Simulation summary

wurtzite ZnO (P63mc), In on Zn's site next to N on O's site, charge +1, spin 1/2, about C1 symmetry, nucleus: Zn with 3 O at 1.96 to 1.99 Å and 1 N at 1.98 Å, 1.98 Å from the atom with the most spin | HSE | quadrupole coupling eQVzz/h of ⁶⁷Zn: 8.45 MHz | field-gradient asymmetry η: 0.45 | net spin on the atom (in its Voronoi cell): 0.017 electrons | net s spin on the atom (in its PAW sphere): -0.004 electrons | net p spin on the atom (in its PAW sphere): -0.001 electrons | net d spin on the atom (in its PAW sphere): 0.021 electrons